Simulation summary

The reaction AlH* + F* + H2(g) → AlH2* + HF(g) at a top Al atom (originally bonded to 3 O and 3 F) on fluorinated α-Al<sub>2</sub>O<sub>3</sub> (0001) surface with an F coverage of 15.3 nm⁻² (A = 1.37 nm² per surface cell) was studied in r²SCAN+rVV10 (remark: not checked against measurements), where its reaction energy of the ligand uptake step equals 2.21 eV. The reaction Hf(Me2amd)* + Cl* + H(Me2amd)(g) → Hf(Me2amd)2* + HCl(g) (Me2amd = N,N'-dimethylacetamidinate) at a top Hf atom (originally bonded to 4 O and 3 Cl) on chlorinated (-111) facet of m-HfO<sub>2</sub> carrying 9.2 Cl per square nanometre (A = 1.31 nm² per surface cell) was studied in r²SCAN+rVV10 (remark: not checked against measurements; includes the strain of a crowded layer; may include a rearrangement of the surface), where its reaction energy of the ligand uptake step equals 0.29 eV. The reaction Cu* + CNCH3(g) → Cu(CNCH3)* at a top Cu atom (originally bonded to 3 Cl) on (110) CuCl surface (A = 1.60 nm² per surface cell) was studied in HSE06-D3(BJ)//r²SCAN+rVV10 (remark: not checked against measurements; the whole slab distorted, so it may not be the real surface), where its reaction energy of the ligand uptake step equals -1.32 eV. Within RPBE//r²SCAN+rVV10, the reaction Ga(C2H5)* + F* + C2H6(g) → Ga(C2H5)2* + HF(g) at a top Ga atom (originally bonded to 3 F and 2 O) on fluorinated β-phase Ga<sub>2</sub>O<sub>3</sub>(010) with 11.6 F per square nanometre (A = 1.37 nm² per surface cell) (remark: not checked against measurements; a state may be metastable; the surface is metastable, as it has a lower form) is found to have a reaction energy of the ligand uptake step of 1.64 eV. The reaction AlH* + F* + SiH4(g) → AlH2* + SiH3F(g) at a top Al atom (originally bonded to 4 F and 2 O) on amorphous AlOF (in a rebuilt form of the surface, 1.39 nm² cell) was studied in RPBE//r²SCAN+rVV10 (remark: not checked against measurements; a state may be metastable; one site of one small amorphous model), where its reaction energy of the ligand uptake step equals 0.84 eV. The reaction Hf* + F* + CH4(g) → Hf(CH3)* + HF(g) at a top Hf atom (originally bonded to 6 F) on HfF<sub>4</sub> in amorphous form (A = 1.39 nm² per surface cell) was studied in RPBE//r²SCAN+rVV10 (remark: not checked against measurements; one site of one small amorphous model), where its reaction energy of the ligand uptake step equals 2.40 eV. The reaction ZrCl3* + F* + HCl(g) → ZrCl4* + HF(g) at a top Zr atom (originally bonded to 6 F) on ZrF<sub>4</sub> in amorphous form (A = 1.39 nm² per surface cell) was studied in ωB97M-V//r²SCAN+rVV10 (remark: not checked against measurements; a state may be metastable; one site of one small amorphous model), where its reaction energy of the ligand uptake step equals 0.69 eV. Within ωB97M-V//r²SCAN+rVV10, the reaction Ti(acac)3* + F* + Sn(acac)2(g) → Ti(acac)4* + SnF(acac)(g) at a top Ti atom (originally bonded to 4 O and 2 F) on anatase TiO<sub>2</sub>(101) after fluorination to 10.3 F nm⁻² (A = 1.16 nm² per surface cell) (remark: not checked against measurements; a state may be metastable; crowded by its periodic images) is found to have a reaction energy of the ligand uptake step of 0.53 eV. The reaction Al* + N2H4(g) → Al(N2H4)* at a top Al atom (originally bonded to 5 F) on (01-12) surface of α-AlF<sub>3</sub> at its pentacoordinate site (A = 1.92 nm² per surface cell) was studied in rev-vdW-DF2//r²SCAN+rVV10 (remark: not checked against measurements), where its reaction energy of the ligand uptake step equals -2.33 eV. Within RPBE//r²SCAN+rVV10, the reaction RhCl2* + PMe3(g) → RhCl2(PMe3)* at the added Rh atom (originally bonded to 3 Rh) on Rh(111) with an adatom (A = 1.55 nm² per surface cell) (remark: not checked against measurements; a state may be metastable; its electronic state is in doubt; r2SCAN+rVV10's magnetism here may be an artefact) is found to have a reaction energy of the ligand uptake step of -1.20 eV. The reaction Zn* + F* + HNMe2(g) → Zn(NMe2)* + HF(g) at a top Zn atom (originally bonded to 4 F and 1 O) on fluorinated ZnO(10-10) in the wurtzite structure, 11.9×10¹⁴ F/cm² (A = 1.34 nm² per surface cell) was studied in RPBE//r²SCAN+rVV10 (remark: not checked against measurements; the surface is metastable, as it has a lower form), where its reaction energy of the ligand uptake step equals 0.83 eV. The reaction Mg(CH3COO)* + CH3COOH(g) → Mg(CH3COO)2* + H* (on O) at a top Mg atom (originally bonded to 5 O) on bare MgO(100) surface (A = 1.41 nm² per surface cell) was studied in HSE06-D3(BJ)//r²SCAN+rVV10 (remark: not checked against measurements; a state may be metastable), where its reaction energy of the ligand uptake step equals -0.91 eV.